{"compound": "aqueous species [Ir(NH₃)₂(H₂O)₄]^4+", "system": "octahedral, S = 1/2", "method": "ωB97M-V/SMD//B3LYP-D4 with no outer waters", "lowest Wiberg bond order from Ir to ammonia": 0.57, "highest Wiberg bond order from Ir to ammonia": 0.58, "lowest Wiberg bond order from Ir to water": 0.34, "highest Wiberg bond order from Ir to water": 0.54}
{"compound": "clean (110) surface of tungsten", "system": "reaction Hf(OiPr)4 → Hf(OiPr)3* + OiPr* (Hf(OiPr)4 = tetraisopropoxohafnium) at a full inhibitor layer of acetylacetone (enol) (bound by Hacac → C5H7O2* + ½ H2; 2.7 per nm²), less one molecule per cell,, in-plane cell area 1.48 nm²", "method": "optB88-vdW//r2SCAN+rVV10", "remark": "not checked against measurements; a higher saddle may lie on the way; from a constrained structure, not a true saddle", "transition-state energy (relative to the separated reactants) [eV]": -1.23, "activation barrier (from the adsorbed state) [eV]": 0.20, "shift of the transition-state energy by the inhibitor (inhibited less uninhibited surface, each at its best site) [eV]": 1.83}
{"compound": "WSi2", "space_group": "I4/mmm", "system": "In migration by the vacancy mechanism, on Si's site, paired with a vacancy of Si", "method": "optB86b-vdW on r2SCAN geometries", "remark": "the same calculation in r2SCAN missed its lab check; may not be converged with the cell's size", "activation energy of diffusion at a fixed vacancy concentration [eV]": 0.61}
{"compound": "gas-phase electron-impact dissociative ionization YI₂(OH) + e⁻ → OH⁺ + YI₂ + 2e⁻", "method": "PBE0-D3(BJ)//ωB97X-D3(BJ)", "remark": "not checked against measurements", "thermochemical threshold energy at 0 K [eV]": 18.42}
{"compound": "the reaction 1/2 [IrCl3]2(g) → Ir(s) + 3/2 Cl2(g)", "method": "ωB97M-V with measured sublimation enthalpies", "remark": "this method missed its lab check", "reaction enthalpy at 298 K [eV]": 0.41}
{"compound": "gaseous TiMeCl2⁻", "system": "triplet, anion of: dichloro(methyl)titanium", "method": "ωB97M-V//ωB97X-D3(BJ)", "remark": "the singlet is spin-contaminated, so the true gap is probably about twice this", "electronic energy of the singlet relative to the triplet [eV]": 0.24}
{"compound": "the gas-phase dissociative electron attachment e⁻ + SiBr3I → SiBr2I⁻ + Br", "method": "CCSD(T)//ωB97X-D3(BJ)", "remark": "not checked against measurements", "thermochemical threshold energy at 0 K [eV]": 0.50}
{"compound": "adsorbate-free (111) surface of CoSi₂ with Si/Co/Si as its top three atomic layers", "system": "Cl atom (in Cl2Si; bonded to Si; one of 2 alike) of reacted SiHCl3 (split into Cl2Si (on Co and Si), H (on Si) and Cl (on Co and Si)), adsorbed at an areal density of 0.91/nm²", "method": "RPBE ΔSCF on r2SCAN+rVV10 geometries", "remark": "not checked against measurements; other products may be lower", "core-level Cl 2p3/2 binding-energy shift (relative to Cl bonded to Si in gaseous SiHCl3, after adding the adsorbate-free surface's work function) [eV]": -2.30}
{"compound": "bare nickel (100) facet", "system": "removal of one surface atom as Ni(g), 0.96 nm² slab cell", "method": "r2SCAN+rVV10", "remark": "not checked against measurements; an upper bound", "removal energy (at the easiest site found, with any ligands taken from the surface) [eV]": 5.40}
{"compound": "I loss from SiF₂I₂* to give SiF₂I* and I* on Si-terminated C49-TiSi₂(021) (a axis shortest, b axis longest)", "method": "rev-vdW-DF2", "remark": "this method missed its lab check", "activation barrier from the adsorbed reactant [eV]": 0.09, "energy of the transition state relative to the gas-phase reactant [eV]": -0.35}
{"compound": "Cl on O's site in a stack of amorphous Al₂O₃ between Mo(110) electrodes with 6.2 more O per nm²", "system": "1.5 Å from the outermost atomic plane of the electrode at interface 1, coordinated by 1 Al and 3 Mo, 8.9×10¹³ cm⁻²", "method": "LAK", "remark": "one site in one model; includes a wider rearrangement of the stack; only its sign was checked against measurements", "shift of the electron barrier (positive if the effective work function rises) [eV]": -0.12}
{"compound": "amorphous ternary oxide containing indium and zinc in a mole ratio of 1 to 5", "system": "Zn atom (bonded to 4 O; 3.67 Å from the defect) at an O vacancy holding one H (charge +1; as H on metal; the missing O was bonded to 3 In; nearest metals In at 2.1 Å, In at 2.2 Å, In at 2.9 Å, In at 3.5 Å and Zn at 3.6 Å)", "method": "HSE06 on r2SCAN geometries", "remark": "such values missed their lab check; a learned potential made the glass", "quadrupole coupling C_Q of ⁶⁷Zn [MHz]": 24.0}
{"compound": "ruthenium monoaluminide", "space_group": "Pm-3m, cubic", "system": "under (001)[100] shear, all other stress components relaxed", "method": "r²SCAN", "remark": "past the first instability in r2SCAN", "strain normal to the plane (at 17.5% shear strain) [%]": 1.7, "strain normal to the plane (at 21% shear strain) [%]": 2.2, "strain normal to the plane (at 24.5% shear strain) [%]": 2.5, "strain normal to the plane (at 28% shear strain) [%]": 2.1, "strain normal to the plane (at 31.5% shear strain) [%]": 1.1}
{"compound": "pristine platinum (111) substrate", "system": "surface Pt atom (bonded to 9 Pt, and to C and Mo of the adsorbate; 0.1 Å above the adsorbate-free surface's top heavy atom) beside the adsorbed product of the step Mo(CO)6 → Mo(CO)5* + CO*, adsorbed at an areal density of 0.94/nm²", "method": "r2SCAN ΔSCF on r2SCAN+rVV10 geometries", "remark": "its lab check passed, but had no case like this; the program warned about the relaxation's electronic state; the product may have lower forms", "core-level Pt 4f7/2 binding energy (from the Fermi level, calibrated to one measured line) [eV]": 71.56, "core-level Pt 4f7/2 binding-energy shift (relative to the substrate's own line) [eV]": 0.50, "initial-state part of the Pt 4f7/2 shift (relative to the substrate's own line) [eV]": 0.18, "final-state (screening) part of the Pt 4f7/2 shift (relative to the substrate's own line) [eV]": 0.32}
{"compound": "zincblende aluminum monophosphide", "space_group": "F-43m, cubic", "system": "substitutional C impurity at the Al site, charge state +1, free-carrier scattering neglected, defect concentration 1 × 10²⁰ cm⁻³, T = 300 K, RTA", "method": "r2SCAN + T-matrix and Boltzmann transport", "remark": "this method missed its lab check on dopants that give free carriers; the defect's scattering is probably a little low", "phonon frequency (below which 50% of the heat is carried) [THz]": 2.4, "phonon mean free path (below which 50% of the heat is carried) [nm]": 410}
{"compound": "Ga interstitial embedded within the layer of free-standing monolayer GaS", "method": "rev-vdW-DF2", "remark": "the same atoms are lower as another defect; such values missed their lab check", "transition level above valence band (+1/0) [eV]": 1.28, "transition level below conduction band (+1/0) [eV]": 1.15, "transition level relative to the vacuum level (+1/0) [eV]": -5.17, "transition level above valence band (0/-1) [eV]": 1.77, "transition level below conduction band (0/-1) [eV]": 0.66, "transition level relative to the vacuum level (0/-1) [eV]": -4.67}
{"compound": "polar o-Hf₀.₅Zr₀.₅O₂ with 3.12% of the cations replaced by Mg and 1.56% of the O sites left vacant as compensation", "system": "stress-free, one Zr₁₆Hf₁₅MgO₆₃ SQS, homogeneous ferroelectric reversal along the tetragonal-mediated path", "method": "r2SCAN+rVV10", "volume per cation site (at the transition state) [Å³]": 33.47, "calculated band gap (at the transition state) [eV]": 4.45}
{"compound": "gas-phase dissociation NbMe3 → NbMe2 + CH3", "method": "PBE0-D3(BJ)//ωB97X-D3(BJ)", "remark": "not checked against measurements", "bond dissociation energy at 0 K [eV]": 2.72}
{"compound": "3R-molybdenum(IV) sulfide", "space_group": "R3m, rhombohedral", "system": "substitutional Co impurity at the Mo site", "method": "r2SCAN+rVV10", "unpaired electrons (charge -2)": 5, "local moment on the Co atom (charge -2, in its PAW sphere) [μB]": 2.46}
{"compound": "rutile GeO2", "space_group": "P42/mnm", "system": "C on O's site", "method": "DD-RSH-CAM", "zero phonon line (hole capture at charge -1) [eV]": 3.17, "relaxation energy (hole capture at charge -1) [eV]": 0.99, "mean phonon energy (hole capture at charge -1) [meV]": 77, "lower bound on the Huang Rhys factor (hole capture at charge -1)": 12.9, "classical barrier to nonradiative capture (hole capture at charge -1) [eV]": 1.19, "emission peak if radiative (hole capture at charge -1) [eV]": 2.17}
{"compound": "surface reaction MoO₂Cl₂* + Zn* ⟶ MoO₂Cl* + ZnCl* on the Mo(110) slab", "method": "harmonic transition-state theory on optB88-vdW//rev-vdW-DF2", "remark": "the same calculation in rev-vdW-DF2 missed its lab check on barriers; only an estimate, as no saddle converged", "log10 of the forward rate constant in s⁻¹ (200 °C, per site at unit coverages)": 6.1, "log10 of the forward rate constant in s⁻¹ (300 °C, per site at unit coverages)": 7.3, "log10 of the forward rate constant in s⁻¹ (400 °C, per site at unit coverages)": 8.1, "log10 of the backward rate constant in s⁻¹ (300 °C, per site at unit coverages)": 8.4}
{"compound": "TiN(111) covered by a complete O layer continuing the N sublattice, with H on one third of the O atoms", "system": "inhibitor layer of butylphosphonic acid (bound by BuPO3H2 → BuPO3H2*), in-plane cell area 1.62 nm²", "method": "RPBE//r2SCAN+rVV10", "remark": "r2SCAN+rVV10 missed its lab check on layers' densities and losses", "reaction energy per added molecule (from 3.7 to 4.3 per nm²) [eV]": 0.34, "reaction energy per added molecule (from 4.3 to 4.9 per nm²) [eV]": 1.42, "reaction energy per added molecule (from 4.9 to 5.5 per nm²) [eV]": 2.91}
{"compound": "sinoite (disilicon dinitride oxide)", "system": "Ta interstitial", "method": "r2SCAN with HSE06 band edges", "remark": "a lower state may be missing", "zero phonon line (hole capture at charge 0) [eV]": 3.48, "relaxation energy (hole capture at charge 0) [eV]": 1.30, "mean phonon energy (hole capture at charge 0) [meV]": 65, "classical barrier to nonradiative capture (hole capture at charge 0) [eV]": 0.92, "emission width at 300 K (hole capture at charge 0) [eV]": 0.74}
{"compound": "180° ferroelectric domain wall parallel to (100) in the polar orthorhombic (Pca2_1) phase of Hf₀.₅Zr₀.₅O₂", "system": "with the tetragonal pattern reversed and the polar layers in register, cations ordered in planes that alternate along b", "method": "HSE06 on r2SCAN+rVV10 geometries", "remark": "not checked against measurements", "calculated band gap (of a single domain, on the supercell's k-mesh) [eV]": 5.72, "calculated band gap (with the walls, on the supercell's k-mesh) [eV]": 5.53, "valence band edge relative to a single domain's [eV]": 0.14, "conduction band edge relative to a single domain's [eV]": -0.06}